VClBr3 (space group Pmn2_1), under 0.5 GPa by HSE06+D3(BJ) → net moment 0.20 μB/atom
CoPd4Zn (space group P4/mmm), under 6 GPa by DFT-PBEsol → net moment 0.45 μB/atom
Rh3Co4Ni (space group Pm), strained +2.25% in shear between [100] and [010] by DFT-PBEsol → net moment 1.06 μB/atom
CsMnOSe (space group P4/nmm) by PBEsol+U+SOC (remark: not the ground state) → net moment 1.00 μB/atom
Eu3SnSeTe3 (space group R3m) by DFT (r2SCAN) → net moment 2.62 μB/atom
C4H12CuN2O6 (space group C2/c) by HSEsol → net moment 0.04 μB/atom
C20H12N4NiS8 (space group P-1) by rVV10 → net moment 0.02 μB/atom
VSn4Te10 (space group P-3m1) by r2SCAN+D3(BJ) (remark: doubtful: it relaxed to a cell whose proportions differ from the given one's by over 8%) → net moment 0.11 μB/atom